Calculated properties

[MS0] KNa2Sb (Fm-3m): volume = 28.3 Å³/atom
[PBEsol] Pt2Ni2Cu5Al (C2): volume = 12.2 Å³/atom
[r2SCAN] Ag2TlAsS4 (I222): volume = 23.9 Å³/atom
[LDA] ZrPdHg2 (P4/mmm): volume = 18.7 Å³/atom